As measured, NbS2 (phase not stated) has a formation enthalpy of -356 kJ/mol, or -1.23 eV/atom (298.15 K). RPA@r²SCAN gives NbS2 (R-3m, no. 166) an E_f of -1.2 eV per atom.

PBEsol+DMFT predicts that HfNi4Hg (F-43m, no. 216) has a largest long-lived d-shell local moment in the paramagnetic state of 0.083 μ_B, an instantaneous d-shell moment (maximum over sites) of 1.002 μ_B and a mass enhancement factor of 1.444.

MS-PBEl gives KCuC2 (P42/mmc, no. 131) an E_f of 0.3 eV per atom.

PBEsol predicts that Cu2AuGaSe4 (I-42m, no. 121) has an average DOS within approximately ±0.4 eV of the Fermi level of 0.542 states/eV per atom.